Computed values

PbZnS$_{2}$ (space group Pmn2$_{1}$), at p = 1 GPa; r2SCAN meta-GGA (remark: without LO-TO splitting); highest phonon wavenumber at q = 0 (without LO–TO splitting) 349 cm-1
AgAt (space group F$\bar{4}$3m); LDA+SOC (remark: without LO-TO splitting); highest phonon wavenumber at q = 0 (without LO–TO splitting) 106 cm-1
HfTeH$_{2}$ (space group R3m); GGA-PBEsol (remark: without LO-TO splitting); highest phonon wavenumber at q = 0 (without LO–TO splitting) 1286 cm-1
MgAl$_{4}$ (space group I4/m); MACE-MPA-0 (machine-learned potential) (remark: without LO-TO splitting); highest phonon wavenumber at q = 0 (without LO–TO splitting) 259 cm-1